DFT results

r2SCAN+rVV10 gives the band of the Mo-C stretch of C bonded to three Mo, O and W (the lower in wavenumber of 2 such; one mode per cell) at the reacting site after the step W(CO)6 → W(CO)5* + CO* on pristine Mo(110) (1.1 nm² per periodic cell) (remark: not checked against measurements; the product may have lower forms) a per-cell infrared absorption intensity for light polarized normal to the surface of 0.0 km/mol.
PBEsol ΔSCF on r2SCAN+rVV10 geometries predicts that an N atom (in F2N; bonded to 2 F, and to Ge of the surface) of reacted NF3 (split into F2N (on Ge) and F (on Ge)) on Ge(100)(2×1) with 0.5 ML OH and 0.5 ML H paired on each dimer, with OH confined to one side of the row (adsorbed at a surface density of 0.78 × 10¹⁴ per cm²) (remark: other products may be lower; less sure, as electrons probably drifted into a level that the hole pulls down) has a N 1s core-level binding energy (CLBE, from the surface's pre-adsorption vacuum level, aligned to one measured peak) of 406.89 eV.